First-principles data

orthorhombic TiSi2 (Fddd, #70), one C atom captured by the Si monovacancy by r2SCAN+rVV10 on rescaled r2SCAN geometries (remark: not checked against measurements) => log10 of the vacancies per host atom needed to trap half of the C (100 °C) -21.0, log10 of the vacancies per host atom needed to trap half of the C (400 °C) -11.9, log10 of the vacancies per host atom needed to trap half of the C (800 °C) -7.7
HCHO adsorbed on α-quartz SiO2(0001) with 9.7 × 10¹⁴ geminal silanols per cm², not dissociated, surface concentration 0.70E14 cm-2 by r2SCAN+rVV10 (remark: at best metastable, as a reacted form is lower in r2SCAN+rVV10) => deformation energy of the surface 0.19 eV, deformation energy of the adsorbate 0.01 eV, interaction energy of the deformed adsorbate and surface -0.59 eV, nonlocal dispersion term of the adsorption energy -0.12 eV, zero-point energy change on adsorption 0.06 eV, highest harmonic wavenumber of the adsorbate 2998 cm-1
reactant complex of the gas-phase ligand exchange WO2Cl2 + SiH3N(CH3)2 → WO2(N(CH3)2)Cl + SiH3Cl, in the singlet electronic state by ωB97X-D3(BJ) => entropy at 298 K and 1 bar relative to the separated reactants -198.0 J/(mol K), total Hirshfeld charge on the first reactant's atoms -0.25 e
clean Si(100)-p(2×2) with buckled dimers, one impact of a neutral 25 eV Ar atom, incident along the normal, on a line that passes 1.31 Å from Si 0.7 Å below the top and 0.90 Å from Si 1.4 Å below the top, slab at 0 K by r2SCAN molecular dynamics (remark: one trajectory, not a mean) => kinetic energy of the atoms that stay (at the run's end, after 414 fs) 7.11 eV, gain in potential energy (at the run's end, after 414 fs) 10.09 eV, energy carried off by the damping that stands for the surrounding solid (at the run's end, after 414 fs) 6.51 eV
the reaction N2H4* + F* → NH2NH* + HF* on Rh(111) by harmonic transition-state theory on RPBE//rev-vdW-DF2 (remark: a lower minimum lies just before the saddle) => log10 of the forward rate constant in s⁻¹ (200 °C, per site at unit coverages) 13.0, log10 of the forward rate constant in s⁻¹ (300 °C, per site at unit coverages) 13.1, log10 of the forward rate constant in s⁻¹ (400 °C, per site at unit coverages) 13.1
dissociative ionization of gaseous V(NH2)4 by electron impact to give V(NH2)3 + NH2⁺ + 2 e⁻ by CCSD(T)//ωB97X-D3(BJ) (remark: not checked against measurements; some of this molecule's thresholds have a large triples correction) => thermochemical threshold energy at 0 K 14.58 eV
low-density a-InGaZnO4 (ρ = 5.24 g/cm³), O atom (bonded to 1 In, 1 Ga and 1 Zn; 2.95 Å from the defect) at an O vacancy (charge +2; the missing O was bonded to 2 Ga and 2 Zn; nearest metals Zn at 1.8 Å, Zn at 2.5 Å, Ga at 2.5 Å, Ga at 2.6 Å and Zn at 3.5 Å) by LAK on r2SCAN geometries (remark: such values missed their lab check; a learned potential made the glass; includes a lasting rearrangement of the glass) => quadrupole coupling C_Q of ¹⁷O 4.19 MHz
baddeleyite-type HfO2, nitrogen-nitrogen pair (N_O–N_O), charge +2, spin 1, on the O site with 3 Hf at a mean 2.08 Å and the O site with 3 Hf at a mean 2.08 Å, about C1 symmetry, nucleus: N with 1 N at 1.27 Å and 2 Hf at 2.22 to 2.26 Å, part of the defect and with the most spin by HSE06 hybrid DFT (remark: the sign means little, as η is near 1) => quadrupole coupling eQVzz/h of ¹⁴N 0.79 MHz, field-gradient asymmetry η 0.96
the reaction SiHF* → SiF* + H* on Mo/Si-terminated tetragonal MoSi2(110) by RPBE//rev-vdW-DF2 (remark: not checked against measurements) => reaction energy (each species adsorbed separately) 0.13 eV
wurtzite AlN alloyed with In at 8.33% of the cation sites, film orientation (0001), -1% biaxial strain, single quasi-random Al44In4N48 supercell, lowest unconstrained path located for switching 48 formula units by r2SCAN+rVV10 (remark: not checked against measurements) => switching barrier 97.5 meV per formula unit
gas-phase reaction RuCpCl(CO)2 → RuCpCl(CO) + CO by a collision-limit estimate on PBE0-D3(BJ) (remark: not checked against measurements) => log10 of an upper bound on the high-pressure rate constant in s⁻¹ (200 °C) -0.3, log10 of an upper bound on the high-pressure rate constant in s⁻¹ (300 °C) 2.9, log10 of an upper bound on the high-pressure rate constant in s⁻¹ (400 °C) 5.1
amorphous In-Zn oxide (In:Zn = 1:1), H atom (neighbours Zn at 1.63 Å (which has 3 O), Zn at 1.82 Å (4 O); nearest O at 2.62 and 2.63 Å) at interstitial H (charge -1; as H on metal; nearest metals Zn at 1.6 Å, Zn at 1.8 Å, In at 2.6 Å, In at 2.8 Å and Zn at 3.2 Å) by r2SCAN meta-GGA (remark: such values missed their lab check, which had only other elements; a learned potential made the glass; usually not the lowest form at this charge; includes a lasting rearrangement of the glass) => quadrupole coupling C_Q of ²H 0.047 MHz, field-gradient asymmetry η 0.61
single Cu atom on free-standing ML 1T-SnS2 with a top-bottom S vacancy pair at the shortest possible separation by HSE06+rVV10 on r2SCAN+rVV10 geometries (remark: the same calculation in r2SCAN+rVV10 missed its lab check) => binding energy (at its deepest site, against the free atom, positive if bound) 2.87 eV, energy relative to the free atom (at the transition state for passing through) -1.99 eV, energy relative to an adatom on the pristine sheet (at its deepest site) -0.33 eV, energy relative to an adatom on the pristine sheet (at the transition state for passing through) 0.55 eV
the product complex of the gas-phase ligand exchange Al(CH3)2Cl + Al(C2H5)3 → Al(C2H5)(CH3)Cl + Al(C2H5)2(CH3), singlet by ωB97M-V//ωB97X-D3(BJ) (remark: not checked against measurements) => enthalpy at 298 K relative to the separated reactants -104.8 kJ/mol
pristine Ru(0001), C atom (bonded to H, 2 C and Ru; one of 5 alike) of intact adsorbed Ru(EtCp)2, 0.99 nm⁻² coverage by r2SCAN ΔSCF on r2SCAN+rVV10 geometries (remark: its lab check passed, but had no case like this; at best metastable, as a reacted form is lower; the hole is probably overscreened in this small cell; a charge-transfer final state, so the main line may lie higher) => core-level C 1s binding energy (from the Fermi level, calibrated to one measured line) 285.28 eV
orthorhombic ZrO2 (Pca21, #29), lanthanum atom occupying a zirconium lattice site (La_Zr), chemical potentials referenced to the elemental phases by r2SCAN with HSE06 band edges (remark: not checked against measurements) => formation energy with Fermi level in mid gap 1.74 eV, most stable charge with Fermi level in mid gap -1 e